Simulation summary

We ran PBEsol on a (100)-oriented surface of tetragonal hafnium germanate (HfGeO4) (P4/nbm) (film thickness 10.2 Å) and found that its IP is 7.51 eV.